With ωB97M-V//ωB97X-D3(BJ), we obtain for the gas-phase dissociation SH(NEt2)⁺ → S(NEt2)⁺ + H (remark: not checked against measurements) a dissociation energy D_0 of 2.78 eV. With ωB97M-V//ωB97X-D3(BJ), we obtain for the gas-phase dissociation InMe2F⁻ → InMe2⁻ + F (remark: not checked against measurements) a dissociation energy D_0 of 4.62 eV. Calculations on the Br⁻ + SiCl2 dissociation channel of isolated SiCl2Br⁻ with ωB97M-V//ωB97X-D3(BJ) (remark: not checked against measurements) yield a dissociation energy D_0 of 1.80 eV. With ωB97M-V//ωB97X-D3(BJ), we obtain for the gas-phase release of a singly charged fluorine cation from HfF2⁺ to form HfF (remark: not checked against measurements) a dissociation energy D_0 of 16.36 eV. Calculations on Ir(CO)⁺ formation from gaseous IrH(CO)⁺ by neutral loss of H with ωB97M-V//ωB97X-D3(BJ) (remark: not checked against measurements; unsure, as CCSD(T) disagrees; includes a large, rough spin-orbit shift) yield a dissociation energy D_0 of 2.97 eV. Calculations on the breakup of the free negative ion CH2SiH3⁻ into SiH2CH2⁻ and H fragments (parent molecule: silylmethyl radical) with ωB97M-V//ωB97X-D3(BJ) (remark: not checked against measurements) yield a dissociation energy D_0 of 3.29 eV. Calculations on the gas-phase dissociation BCl3(PH3)⁺ (in loosely held pieces) → BCl2(PH3) + Cl⁺ with ωB97M-V//ωB97X-D3(BJ) (remark: not checked against measurements; DFT may falsely share the charge between the ion's pieces) yield a dissociation energy D_0 of 8.07 eV. With ωB97M-V//ωB97X-D3(BJ), we obtain for the gas-phase dissociation B(iPr)Cl2⁺ → B(iPr)Cl + Cl⁺ (remark: not checked against measurements) a dissociation energy D_0 of 8.41 eV. Calculations on the gas-phase dissociation GaMe2(NHMe)⁻ → GaMe2⁻ + NHMe with ωB97M-V//ωB97X-D3(BJ) (remark: not checked against measurements; the ion is at best metastable) yield a dissociation energy D_0 of 2.34 eV. Calculations on the gas-phase dissociation Mo(SiH3)F5⁺ (rearranged) → MoF5⁺ + SiH3 with ωB97M-V//ωB97X-D3(BJ) (remark: not checked against measurements) yield a dissociation energy D_0 of 4.53 eV. With ωB97M-V//ωB97X-D3(BJ), we obtain for the gas-phase dissociation Hf(OEt)4⁻ → Hf(OEt)3⁻ + OEt (remark: not checked against measurements; a structure keeps a stray imaginary mode; the ion is at best metastable) a dissociation energy D_0 of 4.01 eV. With ωB97M-V//ωB97X-D3(BJ), we obtain for the gas-phase release of a singly charged bromine cation from MoBr3⁺ to form MoBr2 (remark: not checked against measurements) a dissociation energy D_0 of 6.06 eV.